Computed values

At the harmonic transition-state theory on RPBE//rev-vdW-DF2 level, the fragmentation of surface-bound Mo((CH3)3CN)2 into the adsorbates Mo((CH3)3CN) and (CH3)3CN on the molybdenum (111) face shows a log10 of the rate constant of the forward reaction in s⁻¹ at 200 °C of -0.5, a log10 of the rate constant of the forward reaction in s⁻¹ at 300 °C of 1.9, a log10 of the rate constant of the forward reaction in s⁻¹ at 400 °C of 3.5 and a log10 of the reverse reaction rate per site in s⁻¹ at unit coverages and 300 °C of 7.5.
According to harmonic transition-state theory on RPBE//rev-vdW-DF2, *CH3CC → *CH2CC + *H over Ru(0001) has a log10 of the rate constant of the forward reaction in s⁻¹ at 200 °C of 4.5, a log10 of the rate constant of the forward reaction in s⁻¹ at 300 °C of 6.0, a log10 of the rate constant of the forward reaction in s⁻¹ at 400 °C of 7.0 and a log10 of the reverse reaction rate per site in s⁻¹ at unit coverages and 300 °C of 8.1.